First-principles data

Task: estimate the r2SCAN on HSE06 geometries result for Ca on the Al site paired with Hf on the Al site in w-aluminum nitride (charge +1, spin 1/2, about C1 symmetry, nucleus: N with 4 Al at 1.85 to 1.90 Å, 2.78 Å from the atom with the most spin) (remark: in a test radical the isotropic part was over 25% off the all-electron value).
Answer: isotropic ¹⁴N hyperfine coupling a 4.27 MHz and axial ¹⁴N hyperfine coupling b (A∥ = a + 2b) 3.31 MHz